Crystal  Theory  Remark  Result
cubic MgAu (111) grown on cubic ZrW₂ (111)  r2SCAN+rVV10  -  work of separation 3.68 J/m^2; shortest distance across the interface 2.74 angstrom; contact potential Vc -0.733 eV
cubic VN (100) grown on rhombohedral PdCoO₂ (011̄5)  r2SCAN+rVV10  -  work of separation 2.22 J/m^2; shortest distance across the interface 1.99 angstrom; contact potential Vc -1.94 eV
hexagonal AgCoO₂ (0001) grown on monoclinic SnNb₂O₆ (100)  r2SCAN+rVV10  -  work of separation 1.11 J/m^2; shortest distance across the interface 2.20 angstrom; interfacial dipole energy 0.287 eV
hexagonal ScAl₃C₃ (0001) grown on rhombohedral Al₄C₃ (0001)  r2SCAN+rVV10  -  work of separation 2.17 J/m^2; shortest distance across the interface 2.10 angstrom; interfacial dipole energy -0.478 eV
tetragonal Mo₂N (001) grown on orthorhombic Cu₂GeTe₃ (010)  r2SCAN+rVV10  -  work of separation 1.62 J/m^2; shortest distance across the interface 1.96 angstrom; contact potential Vc -0.885 eV
Pnma IrGe(011) on P21/c MoO2(10-1)  r2SCAN+rVV10  -  work of separation 0.989 J/m^2; shortest distance across the interface 1.82 angstrom; contact potential Vc -0.00662 eV
orthorhombic CaAg (010) grown on cubic TaN (100)  r2SCAN+rVV10  -  work of separation 1.50 J/m^2; shortest distance across the interface 2.38 angstrom; contact potential Vc -0.333 eV
Cmcm CaSO4(001) on P63/mmc MoTe2(0001), fit 2  r2SCAN+rVV10  -  work of separation 0.260 J/m^2; shortest distance across the interface 3.20 angstrom; interfacial dipole energy 0.0289 eV
rhombohedral CuRhO₂ (011̄2) grown on cubic MgRh₂O₄ (100)  r2SCAN+rVV10  -  work of separation 1.85 J/m^2; shortest distance across the interface 1.93 angstrom; interfacial dipole energy -0.257 eV
cubic KBr (100) grown on cubic BaS (100)  r2SCAN+rVV10  -  work of separation 0.569 J/m^2; shortest distance across the interface 3.21 angstrom; interfacial dipole energy 0.101 eV
tetragonal Sn (100) grown on orthorhombic CoB (210)  r2SCAN+rVV10  -  work of separation 1.99 J/m^2; shortest distance across the interface 2.44 angstrom; contact potential Vc -1.27 eV
orthorhombic SrBi₂Ta₂O₉ (100) grown on orthorhombic FeP₂ (101)  r2SCAN+rVV10  -  work of separation 1.81 J/m^2; shortest distance across the interface 1.65 angstrom; interfacial dipole energy 0.938 eV
cubic NdZn (110) grown on trigonal Ge₂Sb₂Te₅ (0001)  r2SCAN+rVV10  this method failed a lab check: work of separation  work of separation 1.81 J/m^2
P-3m1 MgBr2(0001) on Immm Na2PtO2(001)  r2SCAN+rVV10  -  work of separation 0.239 J/m^2; shortest distance across the interface 3.00 angstrom; interfacial dipole energy -0.0340 eV
cubic Na (100) grown on cubic LaZn (100)  r2SCAN+rVV10  -  work of separation 1.09 J/m^2; shortest distance across the interface 2.87 angstrom; contact potential Vc -1.45 eV
I4/m CsAgO(100) on P-3m1 La2O3(0001)  r2SCAN+rVV10  -  work of separation 0.429 J/m^2; shortest distance across the interface 2.25 angstrom; interfacial dipole energy -1.98 eV
hexagonal Ta₄AlC₃ (0001) grown on cubic Cu (100), coincidence cell 3  r2SCAN+rVV10  -  work of separation 4.19 J/m^2; shortest distance across the interface 2.53 angstrom; contact potential Vc 0.301 eV
hexagonal TaB₂ (101̄2) grown on orthorhombic Sr₃As₄ (010)  r2SCAN+rVV10  this method failed a lab check: work of separation  work of separation 2.18 J/m^2
hexagonal WC (101̄0) grown on hexagonal Er (101̄0)  r2SCAN+rVV10  -  work of separation 3.93 J/m^2; shortest distance across the interface 2.43 angstrom; contact potential Vc 1.88 eV
Cmcm LaRh(010) on Fm-3m Li2S(111)  r2SCAN+rVV10  this method failed a lab check: work of separation  work of separation 0.560 J/m^2
cubic Li₂S (111) grown on hexagonal MnTe (0001)  r2SCAN+rVV10  -  work of separation 0.190 J/m^2; shortest distance across the interface 3.26 angstrom; interfacial dipole energy -0.162 eV
Fm-3m K2SiF6(111) on P63/mmc BaNiO3(10-10)  r2SCAN+rVV10  -  work of separation 0.518 J/m^2; shortest distance across the interface 2.81 angstrom; interfacial dipole energy 0.100 eV
tetragonal TaBO₄ (110) grown on orthorhombic SiSe₂ (110)  r2SCAN+rVV10  -  work of separation 0.162 J/m^2; shortest distance across the interface 3.00 angstrom; interfacial dipole energy 0.124 eV
cubic Na (110) grown on orthorhombic Fe₃C (010)  r2SCAN+rVV10  -  work of separation 1.28 J/m^2; shortest distance across the interface 2.56 angstrom; contact potential Vc -1.27 eV